Simulation summary

According to GGA-PBEsol, V₆CrFe [Cmmm, No. 65] (at 5 GPa) has a N(E) within ~0.2 eV of E_F of 1.095 states/eV per atom. At the mBEEF level, Eu2Zn2SiGe [P-6m2] shows a spin polarization P close to the Fermi level of 93.43 % and a highest spin moment of any atom of 6.691 Bohr magnetons. At the optPBE-vdW level, Pb₂ScBiO₆ [R3̄, No. 148] shows a CBM effective mass of 0.55 m_0. At the GGA-PBEsol level, Ge₂Si₂C [Imm2, No. 44] (at 8 GPa) (remark: doubtful: the k-mesh, or the interpolation on it, may be too coarse) shows a N(E) within ~0.2 eV of E_F of 0.123 states/eV per atom. According to r2SCAN0, In₂GaP₃ [P4̄m2, No. 115] has a theoretical bandgap of 2.51 eV. According to MACE-MPA-0 (machine-learned potential), V₁₀Os [C2/m, No. 12] has a lowest optical-branch frequency at the BZ center (negative for an imaginary mode) of 142.7 cm⁻¹. According to GGA-PBEsol, Ta₂MoOs [Fm3̄m, No. 225] (+3% biaxial strain in the (111) plane) has a N(E) within ~0.2 eV of E_F of 0.268 states/eV per atom, a Fermi-surface average of v_F of 4.567 10⁵ m/s, a strain energy of 39.13 meV atom⁻¹ and a mean in-plane stress σ_∥ (positive = tensile) of 12.93 GPa. At the r²SCAN level, MnCoNbSi₂ [I4̄m2, No. 119] (remark: not the ground state; doubtful) shows a volume of 13.5 Å3/atom.